DFT results

SnTiSe$_4$ (space group P2/m), ultrathin sheet, 1 layer by r2SCAN+SOC => WF 5.9 eV
Pb$_3$C$_2$Ge (space group P3m1), (11$\bar{2}$0) slab, 4.0 Å film by DFT (PBEsol) => ionization potential (IP) 4.7 eV
Nb$_2$TaGe$_6$ (space group C222) by PBE+rVV10L (remark: doubtful: it includes the strain energy of another functional's geometry) => mixing energy relative to TaGe$_2$ and NbGe$_2$ in the P6222 structure -1.184 meV/atom
In$_6$PAs$_4$Sb (space group Pm), In$_{\mathrm{As}}^{0}$ defect (site 1 of 4), 24-atom cell, from the pure elements by PET-MAD-S 1.6 (machine-learned potential) => E$_f$ 2.2 eV